Calculated properties

Crystal; Space group; System; Theory; Remark; Result; expt.
W₅Mo; P4/mmm, no. 123; -; GGA-PBEsol; -; intrinsic resistivity at 300 K 6 μΩ cm; -
PdGeS₄; P2/m, no. 10; under 4 GPa pressure; optPBE-vdW; without LO-TO splitting; highest Γ-point phonon frequency 347 cm^-1; -
Sc₂Te; I4/mmm, no. 139; ε_biax = +1.5% in the (001) plane; LDA; -; average volume per atom 22 Å³/atom; -
CuCdGaS3; Cm; +1.5% biaxial strain in the (001) plane; r²SCAN; without LO-TO splitting; highest Γ-point phonon frequency 369 cm^-1; -
ZrRuCu₂; P4/mmm, no. 123; -; vdW-DF-cx; -; average volume per atom 14 Å³/atom; -
NbVMn₂; Fm3̄m, no. 225; -; r²SCAN; doubtful: a missing or small moment may come from starting with too little spin, or none; "calculated density 8.138 g cm⁻³; average distance from each atom to its closest neighbor 2.562 Å; unit cell dimension a 5.916 Å; average nearest-neighbor distance at the 8-coordinate Mn site 2.562 Å"; -
Li2BaTiO4; I-42m; +1.5% uniaxial strain along [001], other dimensions held; r²SCAN; -; total (electronic + ionic) dielectric constant 11; -
CaNi₄O₈; R3̄m, no. 166; uniaxially strained by -1.5% along [0001]; HISS; -; average volume per atom 12 Å³/atom; -
AgCuHgSnS₄; I4̄, no. 82; -; MACE-MPA-0 (machine-learned potential); -; "elastic modulus C44 24.50 GPa; Poisson's ratio (Hill) 0.359; v_L (polycrystal) 3.723 km s⁻¹; polycrystalline transverse sound velocity 1.744 km s⁻¹; elastic Debye temperature θ_D 203.7 K"; -
Mg₂C₃; C2/m, no. 12; ε_biax = +1.5% in the (100) plane; GGA-PBEsol; -; minimum optical phonon frequency ω_min at the Γ point (imaginary modes negative) 217.0 cm^-1; -
SrCu₂O₂; I4₁/amd, no. 141; uniaxial [001] strain of +2%, laterally clamped; r2SCAN+D4; -; calculated min. direct gap 2.098 eV; unstrained SrCu2O2 (I41/amd): band gap = 3.3 eV (298 K)
Ca3SnF2; Cmcm; -; PBE0+SOC; -; calculated min. direct gap 2.035 eV; -
Mg3Y; Pm-3m; -; HSE; -; average volume per atom 26 Å³/atom; -
GdCuOSe; P4/nmm; +2.25% uniaxial strain along [100], other dimensions held; GGA-PBEsol; -; "largest single-site spin moment (m_max) 6.831 μB; strain energy per atom 4.544 meV per atom; uniaxial stress (tension positive) 3.945 GPa"; -
Na₂PbGeTeSe₃; Cm, no. 8; -; r2SCAN+rVV10; -; "m_h* (harmonic average over directions) 0.684 m₀; energy relative to the composition-weighted average of Na₂PbGeSe₄ and Na₂PbGeTe₄ in their Cm forms 0.421 meV per atom"; -
Sc₄As₃Se; Cmmm, no. 65; constrained to the Sc₄Sb₃Se lattice; r²SCAN; -; minimum optical phonon frequency ω_min at the Γ point (imaginary modes negative) 99.84 cm^-1; -